Calculated properties

compound & symmetry & method & theoretical band gap E$_g$ less the depth of the STH state [eV] \\
\hline
NaCaSbO4 & Pnma & derived from HSE06, and from the study of self-trapping (r²SCAN, with the carrier's self-interaction removed) & 2.20 \\
Ca$_7$AgGe$_7$(PF$_6$)F$_{42}$ & R3 & derived from HSE06, and from the study of self-trapping (r²SCAN, with the carrier's self-interaction removed) & 2.51 \\
NaSi$_2$N$_3$ & Imm2 & derived from HSE06, and from the study of self-trapping (r²SCAN+rVV10, with the carrier's self-interaction removed) & 3.29 \\
Na2CN2 & C2/m & derived from HSE06, and from the study of self-trapping (r²SCAN, with the carrier's self-interaction removed) & 3.17 \\
LiLa5Si4ON10 & P1 & derived from HSE06, and from the study of self-trapping (r²SCAN, with the carrier's self-interaction removed) & 2.73 \\
Li3Cu(SO4)2·2H2O & P1 & derived from HSE06, and from the study of self-trapping (r²SCAN, with the carrier's self-interaction removed) & 1.05 \\
K$_2$SnSe$_2$S & C2/m & derived from HSE06, and from the study of self-trapping (r²SCAN+rVV10, with the carrier's self-interaction removed) & 1.16 \\
Sr$_3$Ga$_3$Ge$_2$SbO$_{14}$ & P321 & derived from HSE06, and from the study of self-trapping (r²SCAN, with the carrier's self-interaction removed) & 2.81 \\
Na$_2$W$_2$O$_7$ & Cmce & derived from HSE06, and from the study of self-trapping (r²SCAN, with the carrier's self-interaction removed) & 3.09 \\
Rb$_3$Ba$_5$TiNb$_2$VO$_{15}$(O$_2$) & P1 & derived from HSE06, and from the study of self-trapping (r²SCAN, with the carrier's self-interaction removed) & 2.23 \\
Li$_2$La$_8$Si$_6$O$_{25}$ & P3 & derived from HSE06, and from the study of self-trapping (r²SCAN, with the carrier's self-interaction removed) & 3.04 \\
Li2Mg22N7F25 & Amm2 & derived from HSE06, and from the study of self-trapping (r²SCAN+rVV10, with the carrier's self-interaction removed) & 2.35 \\